Calculated properties

According to r²SCAN+rVV10, HfCl4 adsorbed on a full inhibitor layer of 3-hexyne (bound by hexyne + H* → C6H11*; 3.1 per nm²) on H/O/TiN(111) with a full O layer on the next-layer N sites and an H:O ratio of 1:3, H sitting on O (lateral cell area: 1.62 nm²) has a shortest distance from the molecule's Hf to an inhibitor's H of 3.38 Å, a height of the precursor's Hf above the undisturbed layer's top heavy atom of 2.1 Å and a net Bader charge of the adsorbed molecule of 0.01 e.

At the transition-state theory on optB88-vdW//r²SCAN+rVV10 level, the reaction [C5H7O2]* + RuCpEt(CO)2 → [C5H7O2]Ru(C5H5)Et(CO)* + CO (RuCpEt(CO)2 = dicarbonyl(cyclopentadienyl)(ethyl)ruthenium) at a full inhibitor layer of acetylacetone (enol) (bound by Hacac → C5H7O2* + ½ H2; 2.5 per nm²), less one molecule per cell, on bare Ru(0001) (1.57 nm² cell, gas at 10 Pa) (remark: not checked against measurements; from a constrained structure, not a true saddle; with estimated vibrations) shows a log10 of the rate constant of the reaction from the adsorbed state in s⁻¹ (250 °C) of -0.8.

At the HSE06-D3(BJ)//r²SCAN+rVV10 level, the reaction O-H* + Hf(NMe2)4 → O-Hf(NMe2)3* + HNMe2 (Hf(NMe2)4 = tetrakis(dimethylamido)hafnium) at a full inhibitor layer of FC6H4NH2 (bound by FC6H4NH2 + OH* → C6H5NF* + H2O; 3.3 per nm²) on a-HfO₂ with an OH site density of 6.7 sites/nm² (lateral cell area: 1.19 nm²) (remark: not checked against measurements; a surface atom is drawn up, over an unknown barrier; one patch of a glass that a learned potential made; the inhibitors move aside, over an unknown barrier) shows a reaction energy (from the separated reactants to the adsorbed products) of -0.38 eV and a reaction energy (from the separated reactants to the separated products) of -0.40 eV.

According to optB88-vdW//r²SCAN+rVV10, the reaction O-H* + RuCp2 → O-Ru(C5H5)* + CpH (RuCp2 = bis(cyclopentadienyl)ruthenium) on dried amorphous SiO₂ surface exposing strained Si sites (free OH density 1.4 nm⁻²) (lateral cell area: 1.45 nm²) (remark: r2SCAN+rVV10 missed its lab check on barriers; one patch of a glass that a learned potential made; the slab has a lower form) has an activation barrier (from the adsorbed state) of 1.77 eV and a transition-state energy (relative to the separated reactants) of 0.83 eV.

At the transition-state theory on rev-vdW-DF2//r²SCAN+rVV10 level, the reaction Mo(CO)6 → Mo(CO)5* + CO at a full inhibitor layer of trimethoxy(phenyl)silane (bound by SiPh(OMe)3 + H* → SiC8H11O2* + CH4O; 1.8 per nm²), less one molecule per cell, on amorphous Al2O3 with 7.2 OH per nm² (1.11 nm² cell, gas at 10 Pa) (remark: not checked against measurements; one patch of a glass that a learned potential made; the slab has a lower form; with estimated vibrations) shows a Arrhenius activation energy of the reaction from the adsorbed state (250 °C) of 1.26 eV, a log10 of the rate constant of the reaction from the adsorbed state in s⁻¹ (250 °C) of 0.9, a log10 of the reverse rate constant in s⁻¹ (250 °C) of 8.0 and a log10 of the reaction probability per collision (250 °C) of -10.6.

According to transition-state theory on r²SCAN+rVV10, the reaction Hf(NMe2)4 → Hf(NMe2)3* + NMe2* (Hf(NMe2)4 = tetrakis(dimethylamido)hafnium) at a full inhibitor layer of butyltrihydroxysilane (bound by Si(nBu)(OH)3 → SiC4H11O3* + ½ H2; 5.4 per nm²), less one molecule per cell, on pristine Cu(111) (supercell area 1.48 nm², p_gas = 10 Pa) (remark: not checked against measurements; a surface atom is drawn up, over an unknown barrier; from a constrained structure, not a true saddle; the final products' energy is unknown; the inhibitors move aside, over an unknown barrier; the reference layer relaxed to a lower form; with estimated vibrations) has a log10 of the net rate per site in s⁻¹, ignoring competing reactions (150 °C) of -49.8, a log10 of the net rate per site in s⁻¹, ignoring competing reactions (250 °C) of -41.3 and a log10 of the net rate per site in s⁻¹, ignoring competing reactions (350 °C) of -35.5.

At the transition-state theory on rev-vdW-DF2//r²SCAN+rVV10 level, tetrakis(dimethylamido)hafnium adsorbed on a full inhibitor layer of dichlorodimethylsilane (bound by SiMe2Cl2 → SiC2H6* + 2 Cl*; 2.0 per nm²), less one molecule per cell, on bare W(110) (1.48 nm² cell, gas at 10 Pa) (remark: not checked against measurements; with estimated vibrations) shows a log10 of the equilibrium fractional coverage by the intact molecule, ignoring reactions (250 °C) of -7.8.